Calculated properties

1. M-phase (P21/c) Hf₀.₅Zr₀.₅O₂ (001) film with 6 layers of metal ions and vacuum on both sides, Hf and Zr in alternate planes, 2×1 cell, bare, doped with 1 Ge for Hf per 53 Å² cell, dopants in the middle layers: PBEsol on r2SCAN+rVV10 geometries (remark: not checked against measurements; its sign can depend on which middle layer the dopants took) dopant-induced change in the vacuum energy difference across the slab (surface with higher E_vac before doping minus the opposite surface) 0.16 eV
2. M-phase (P21/c) Hf₀.₅Zr₀.₅O₂ (001) film with 6 layers of metal ions and vacuum on both sides, Hf and Zr in alternate planes, 2×1 cell, bare, doped with 1 N for O and 1 F for O per 53 Å² cell, dopants in the middle layers: r2SCAN+rVV10 (remark: not checked against measurements; its sign can depend on which middle layer the dopants took) dopant-induced change in the vacuum energy difference across the slab (surface with higher E_vac before doping minus the opposite surface) 0.42 eV
3. a free-standing (111) film of 6 cation layers cut from polar orthorhombic (Pca21) ZrO2, polar axis c, with 1 × (OH⁻ added on the positive face and H⁺ added on the negative face), doped with 1 Si for Zr per 46 Å² cell, dopants in the outermost cation layer at the polarization's positive face: r2SCAN on r2SCAN+rVV10 geometries (remark: not checked against measurements; sensitive to the arrangement of H) change in the vacuum level difference across the slab relative to the undoped slab (positively polarised face minus negatively polarised face) 0.28 eV
4. slab model of the orthorhombic Pca21 HfO₂ (001) surface (free-standing, 6 cation layers), polar axis c, 1×2 cell, with 2 × (OH⁻ added on the positive face and H⁺ added on the negative face), doped with 2 N for O and 1 O vacancy per 52 Å² cell, dopants in the outermost cation layer at the polarization's positive face: PBEsol on r2SCAN+rVV10 geometries (remark: not checked against measurements; includes a lasting rearrangement of the host; sensitive to the arrangement of H) change in the vacuum level difference across the slab relative to the undoped slab (positively polarised face minus negatively polarised face) 0.12 eV
5. a free-standing (001) film of 6 cation layers cut from polar orthorhombic (Pca21) ZrO2, polar axis c, 1×2 cell, with 2 × (OH⁻ added on the positive face and H⁺ added on the negative face), doped with 2 Ga for Zr and 1 O vacancy per 53 Å² cell, dopants in the middle layers: PBEsol on r2SCAN+rVV10 geometries (remark: not checked against measurements; the doped film is only metastable; includes a rearrangement of a face; sensitive to the arrangement of H; its sign can depend on which middle layer the dopants took) change in the vacuum level difference across the slab relative to the undoped slab (positively polarised face minus negatively polarised face) -0.78 eV
6. M-phase (P21/c) HfO₂ (1̄11) film with 6 layers of metal ions and vacuum on both sides, adsorbate-free, 1 Be substituted for Hf and 1 O removed per 44 Å² cell, Be one cation layer below the outermost: r2SCAN on r2SCAN+rVV10 geometries (remark: not checked against measurements; includes a move of the O vacancy to the surface) dopant-induced shift in the vacuum-level step ΔE_vac (dopant side minus far side) -0.33 eV
7. slab model of the orthorhombic Pca21 ZrO₂ (111) surface (free-standing, 6 cation layers), polar axis c, with 1 × (OH⁻ added on the positive face and H⁺ added on the negative face), doped with 1 Ti for Zr per 46 Å² cell, dopants in the middle layers: r2SCAN on r2SCAN+rVV10 geometries (remark: not checked against measurements; sensitive to the arrangement of H; its sign can depend on which middle layer the dopants took) change in the vacuum level difference across the slab relative to the undoped slab (positively polarised face minus negatively polarised face) 0.00 eV
8. M-phase (P21/c) Hf₀.₅Zr₀.₅O₂ (1̄11) film with 6 layers of metal ions and vacuum on both sides, Hf and Zr in alternate planes, with 2 H2O taken up on each face, doped with 1 La for Hf and 1 interstitial H per 44 Å² cell, dopants in the middle layers: r2SCAN+rVV10 (remark: not checked against measurements; sensitive to the arrangement of H; its sign can depend on which middle layer the dopants took) dopant-induced change in the vacuum energy difference across the slab (surface with higher E_vac before doping minus the opposite surface) -0.68 eV
9. isolated slab with 6 metal-atom layers built from bulk P42/nmc HfO₂ in the (101) orientation, indexed on a 3.6 × 3.6 × 5.2 Å cell, 2 H₂O adsorbed on each face, 2 La substituting for Hf and 1 O vacancy per 45 Å² cell, dopants in the central layers: LDA on r2SCAN+rVV10 geometries (remark: not checked against measurements; the doped film is only metastable; sensitive to the arrangement of H; its sign can depend on which middle layer the dopants took) dopant-induced change in the vacuum energy difference across the slab (surface with higher E_vac before doping minus the opposite surface) -0.56 eV
10. a free-standing (-111) film of 6 cation layers cut from monoclinic (P21/c) ZrO2, with 2 H2O taken up on each face, doped with 1 Al for Zr and 1 interstitial H per 44 Å² cell, dopants in the outermost cation layer: r2SCAN+rVV10 (remark: not checked against measurements; sensitive to the arrangement of H) dopant-induced shift in the vacuum-level step ΔE_vac (dopant side minus far side) -0.45 eV
11. a free-standing (001) film of 6 cation layers cut from polar orthorhombic (Pca21) HfO2, polar axis c, 1×2 cell, with 2 × (OH⁻ added on the positive face and H⁺ added on the negative face), doped with 1 Nb for Hf and 1 N for O per 52 Å² cell, dopants in the outermost cation layer at the polarization's negative face: LDA on r2SCAN+rVV10 geometries (remark: not checked against measurements; sensitive to the arrangement of H) change in the vacuum level difference across the slab relative to the undoped slab (positively polarised face minus negatively polarised face) -1.10 eV
12. unsupported w-GaN(0001) film (P6_3mc, 7 cation layers), 2 × 2, OH⁻ and H⁺ adsorbed on the positive and negative faces respectively, 3 of each per cell, 1 Sc for Ga per 35 Å² cell in the outermost cation layer on the negative side: r2SCAN on r2SCAN+rVV10 geometries (remark: not checked against measurements; sensitive to the arrangement of H) change in the vacuum level difference across the slab relative to the undoped slab (positively polarised face minus negatively polarised face) -0.06 eV